Computed values

At the ωB97M-V//r²SCAN+rVV10 level, SiMeCl3 adsorbed on bare anatase TiO2(101) (associative (non-dissociative) adsorption at 0.86 nm⁻²) (remark: not checked against measurements; at best metastable, as a reacted form is lower in r2SCAN+rVV10) shows a ΔE_ads (negative means binding) of -0.86 eV. According to RPBE-D3//r²SCAN+rVV10, benzaldehyde adsorbed on amorphous SiO2 with 4.1 Si-CH3 per nm² (associative (non-dissociative) adsorption at 0.69 nm⁻²) (remark: not checked against measurements; one small patch, and a learned potential made the glass; at best metastable, as a reacted form is lower in r2SCAN+rVV10) has a ΔE_ads (negative means binding) of -0.62 eV. At the RPBE//rev-vdW-DF2 level, CH3 on CH3-precovered Mo(110) (precoverage 5.3 nm⁻²) (supercell area of 1.12 nm²) (remark: the same calculation in rev-vdW-DF2 missed its lab check on clean surfaces) shows a binding energy to the surface (negative if bound) of -1.32 eV and a change in adsorption energy relative to the clean surface (positive = weaker binding) of 0.73 eV. At the rev-vdW-DF2//r²SCAN+rVV10 level, H2O adsorbate on a bare β-Si3N4(10-10) slab (associative (non-dissociative) adsorption at 0.76 nm⁻²) (remark: not checked against measurements) shows a ΔE_ads (negative means binding) of -1.34 eV. According to ωB97M-V//r²SCAN+rVV10, AsEt3 adsorbed on hydroxylated α-Al2O3(0001), with 15.3 bridging OH per nm² (coverage 0.73 per nm², intact) (remark: not checked against measurements) has a ΔE_ads (negative means binding) of -0.77 eV. According to HSE06-D3//r²SCAN+rVV10, CF2 adsorbate on a fluorinated m-ZrO2(-111) slab, 18.0 F atoms/nm² (associative (non-dissociative) adsorption at 0.75 nm⁻²) (remark: not checked against measurements; the surface is metastable, as it has a lower form) has a ΔE_ads (negative means binding) of -0.86 eV. According to r²SCAN+rVV10, phenol adsorbed on bare Ru(0001) (associative (non-dissociative) adsorption at 0.99 nm⁻²) (remark: this method missed its lab check) has a ΔE_ads (negative means binding) of -2.92 eV. At the ωB97M-V//r²SCAN+rVV10 level, SF6 on an isolated monolayer of WSe2 (associative (non-dissociative) adsorption at 0.66 nm⁻²) (remark: not checked against measurements) shows a ΔE_ads (negative means binding) of -0.24 eV.